DFT results

| Compound | Space group | Theory | Bulk modulus [GPa] |
|---|---|---|---|
| tetragonal TiTa2B2 | P4/mbm | r2SCAN meta-GGA | 247 |
| tetragonal TlLa4Te3 | I4/mmm | r2SCAN+rVV10 | 57 |